Computed values

Crystal	Symmetry	Method	Remark	Total magnetic moment per atom [Bohr magnetons per atom]
CaGdTl2	P4/mmm, No. 123	r2SCAN	-	0.00
CsNi30Sn6Te12	Cmmm, No. 65	r2SCAN+rVV10	the magnetic order is undecided	0.07
OSb2Sr4	I-42d, No. 122	r2SCAN	-	0.00
AsCu12S16Sb3	Amm2, No. 38	r2SCAN+rVV10	-	0.00
CsLa3Ni8Ge6As2	P4/mmm	r2SCAN	-	0.00
Ga2Ni7O10	Cm, No. 8	r2SCAN+U	-	0.05
CuP31Si8Sn8Zn16	P1, No. 1	r2SCAN	-	0.00
B8Pb2Zr5	P-3m1, No. 164	r2SCAN	-	0.00
C2Nd24O35	P-1, No. 2	r2SCAN	4f moments left out	0.00
MgO12PtW2Y2	P21, No. 4	r2SCAN	-	0.00
FePTa	Pnma, No. 62	r2SCAN+rVV10	-	0.00
P2S6Sn	R3, No. 146	HSE06+D3	-	0.00
ordered Rb0.5Na0.5YO2	P63mc, No. 186	r2SCAN	-	0.00
TiV2C3	C2/m	r2SCAN	-	0.00
CNRe5	P-3m1, No. 164	r2SCAN	-	0.00
AlCuY2	Amm2, No. 38	r2SCAN	the magnetic order is undecided	0.15
1T-VS2	P-3m1	r2SCAN+D4	the magnetic order is undecided	0.33
ScPO4	I41/a	r2SCAN	-	0.00
ordered Mg0.5Zn0.5O	R-3m, No. 166	HSEsol	-	0.00
Sc2W3O12 (scandium tungstate)	Ia-3d, No. 230	r2SCAN	-	0.00
KMgBO3	P213	HSEsol	-	0.00
BiScTe3	R3m, No. 160	r2SCAN	-	0.00
La12O24Sn3Tc	R-3, No. 148	r2SCAN	the magnetic order is undecided	0.12
NiPt2Te2	R-3m, No. 166	r2SCAN	-	0.00
Rh4SbSc3Te3Ti	P-43m, No. 215	r2SCAN+rVV10	-	0.00
Hf24O64Si7Th	P-42m, No. 111	r2SCAN	-	0.00
NaO4TiV	Pnma, No. 62	r2SCAN	-	0.00
CsCuSe3Zr	Cmcm, No. 63	r2SCAN+rVV10	-	0.00
AgHfInS4	P4122, No. 91	r2SCAN+rVV10	-	0.00
HfN2Th	R-3m, No. 166	r2SCAN	-	0.00
GaRbS2	C2/c, No. 15	r2SCAN	-	0.00
HfTa7O20	P1	r2SCAN	the magnetic order is undecided	0.04